{"compound": "SrPbHfTiO6", "space_group": "Pmmm, No. 47", "method": "DFT-LDA", "remark": "doubtful: it includes the strain energy of another functional's geometry", "ΔE_mix vs. P4/mmm Sr2HfTiO6 and P4/mmm Pb2HfTiO6 [meV per atom]": -0.697}